DFT results

a-InGaZnO4 at a low density of 5.24 g/cm³, In atom (neighbours O at 2.00, 2.06, 2.11 and 2.14 Å; nearest metal Zn at 2.91 Å; 2.48 Å from the defect) at an O vacancy (charge +1; the missing O was bonded to 2 In and 1 Zn; nearest metals Zn at 1.9 Å, In at 2.3 Å, In at 2.5 Å, Ga at 3.1 Å and Ga at 3.8 Å) / LAK on r2SCAN geometries (remark: a learned potential made the glass; this form is never the stable one in HSE06) / local s spin magnetization inside the PAW sphere: 0.002 electrons / p spin population ρp inside the atom's PAW sphere: -0.001 electrons / l = 2 spin population in the atom's PAW augmentation sphere: 0.002 electrons